First-principles data

With r2SCAN+rVV10 on rev-vdW-DF2 geometries, we obtain for an ordered monolayer of the amine C10H6F17N (R-NH2 → RNH2*, R = 1H,1H,2H,2H-perfluorodecyl) on clean Cu(111) (remark: not checked against measurements; a small difference, which magnifies errors) a differential reaction energy per molecule from 2.60 to 3.04 molecules/nm² (negative = favorable) of -2.6 eV and a differential reaction energy per molecule from 3.04 to 3.64 molecules/nm² (negative = favorable) of -1.0 eV.
Calculations on an inhibitor layer of octylphosphonic acid (bound by OctPO3H2 → PC8H18O3* + ½ H2) on clean W(110) (1.48 nm² supercell) with RPBE//r2SCAN+rVV10 (remark: r2SCAN+rVV10 missed its lab check on layers' densities and losses; its electronic state is in doubt) yield a reaction energy per added molecule from 4.7 to 5.4 per nm² of 1.75 eV and a reaction energy per added molecule from 5.4 to 6.1 per nm² of 5.82 eV.
Calculations on an inhibitor layer of butyl(dimethylamino)dimethylsilane (bound by SiMe2(nBu)(NMe2) + H* → SiC6H15* + C2H7N) on non-crystalline SiO₂ with 4.1 surface OH groups per square nanometer (1.45 nm² supercell) with optB88-vdW//r2SCAN+rVV10 (remark: r2SCAN+rVV10 missed its lab check on layers' densities and losses; one patch of a glass that a learned potential made; the slab has a lower form) yield a reaction energy per added molecule from 0 to 0.7 per nm² of -1.46 eV, a reaction energy per added molecule from 0.7 to 1.4 per nm² of -1.28 eV, a reaction energy per added molecule from 1.4 to 2.1 per nm² of -1.47 eV and a reaction energy per added molecule from 2.1 to 2.8 per nm² of -0.83 eV.
Calculations on an ordered monolayer of the phosphonic acid C6H7O3P (R-PO(OH)2 → RPO3H* + ½ H2, R = phenyl) on clean Mo(110) with rev-vdW-DF2 (remark: not checked against measurements; a small difference, which magnifies errors) yield a differential reaction energy per molecule from 3.58 to 4.09 molecules/nm² (negative = favorable) of -3.4 eV and a differential reaction energy per molecule from 4.09 to 4.77 molecules/nm² (negative = favorable) of -4.2 eV.
With HSE06-D3(BJ)//r2SCAN+rVV10, we obtain for an inhibitor layer of (dimethylamino)trimethylsilane (bound by SiMe3(NMe2) → SiC3H9* + C2H6N*) on bare amorphous HfO₂ surface (1.19 nm² supercell) (remark: r2SCAN+rVV10 missed its lab check on layers' densities and losses; one more molecule would fit; one patch of a glass that a learned potential made; sensitive to the site) a reaction energy per added molecule from 0 to 0.8 per nm² of -2.35 eV and a reaction energy per added molecule from 0.8 to 1.7 per nm² of -1.37 eV.
With ωB97M-V//r2SCAN+rVV10, we obtain for an inhibitor layer of benzotriazole (bound by benzotriazole + NH2* → C6H4N3* + NH3) on amorphous Si3N4 with 4.3 NH2 and 4.3 NH per nm² (1.16 nm² cell) (remark: r2SCAN+rVV10 missed its lab check on layers' densities and losses; one patch of a glass that a learned potential made; the slab has a lower form) a reaction energy per added molecule from 0 to 0.9 per nm² of -0.54 eV, a reaction energy per added molecule from 0.9 to 1.7 per nm² of -0.45 eV, a reaction energy per added molecule from 1.7 to 2.6 per nm² of -0.22 eV, a reaction energy per added molecule from 2.6 to 3.4 per nm² of -0.09 eV and a reaction energy per added molecule from 3.4 to 4.3 per nm² of 0.22 eV.
With optB88-vdW//r2SCAN+rVV10, we obtain for an inhibitor layer of aniline (bound by aniline → aniline*) on clean Ir(111) (1.59 nm² supercell) (remark: r2SCAN+rVV10 missed its lab check on layers' densities and losses; one more molecule would fit) a reaction energy per added molecule from 0.6 to 1.3 per nm² of -1.71 eV and a reaction energy per added molecule from 1.3 to 1.9 per nm² of -0.95 eV.
Calculations on an ordered monolayer of the sulfonic acid C12H26O3S (R-SO3H → RSO3* + H*, R = dodecyl, H* on a surface anion) on bare α-Al₂O₃(0001) slab with rev-vdW-DF2 (remark: not checked against measurements; a small difference, which magnifies errors) yield a differential reaction energy per molecule from 2.56 to 3.41 molecules/nm² (negative = favorable) of -4.1 eV and a differential reaction energy per molecule from 3.41 to 5.11 molecules/nm² (negative = favorable) of -2.2 eV.
Calculations on an ordered monolayer of the thiol C6H6S (R-SH → RS* + H*, R = phenyl, H* on a surface anion) on bare anatase TiO2(101) with r2SCAN+rVV10 on rev-vdW-DF2 geometries (remark: not checked against measurements; a small difference, which magnifies errors) yield a differential reaction energy per molecule from 3.45 to 5.17 molecules/nm² (negative = favorable) of -0.1 eV.
With rev-vdW-DF2, we obtain for an ordered monolayer of the amine C12H27N (R-NH2 → RNH2*, R = dodecyl) on bare Cu2O(111) (remark: not checked against measurements; a non-stoichiometric surface may be more stable; a small difference, which magnifies errors; at one density or more, not every molecule is bonded to the surface; at one density or more, includes a rearrangement of the surface) a differential reaction energy per molecule from 3.23 to 4.84 molecules/nm² (negative = favorable) of -1.5 eV.
With r2SCAN+rVV10 on rev-vdW-DF2 geometries, we obtain for an ordered monolayer of the alkene C10H20 (Si-H* + R-CH=CH2 → Si-CH2CH2R*, R = octyl) on Si(111), with one H on each top Si atom (remark: not checked against measurements; a small difference, which magnifies errors) a differential reaction energy per molecule from 3.13 to 3.91 molecules/nm² (negative = favorable) of -2.6 eV and a differential reaction energy per molecule from 3.91 to 5.21 molecules/nm² (negative = favorable) of -0.2 eV.
Calculations on an ordered monolayer of the thiol C8H18S (R-SH → RS* + ½ H2, R = octyl) on clean Rh(111) with optB88-vdW on rev-vdW-DF2 geometries (remark: not checked against measurements; a small difference, which magnifies errors) yield a differential reaction energy per molecule from 4.02 to 4.60 molecules/nm² (negative = favorable) of -2.3 eV and a differential reaction energy per molecule from 4.60 to 5.36 molecules/nm² (negative = favorable) of -1.8 eV.